DFT results

Calculations on In2O3 (Ia-3) with I on 1.04% of the O sites (4.8×10²⁰ cm⁻³) (periodic array of neutral dopants, at the undoped r2SCAN lattice, no spin-orbit coupling) with LAK on r2SCAN geometries (remark: not checked against measurements) yield an E_F relative to the CB edge (undoped host, rigid bands, equal number of added electrons) of 0.813 eV and a density of states at the Fermi energy for a rigid-band model of the pristine host with equal electron density of 1.1e+21 per eV per cm³.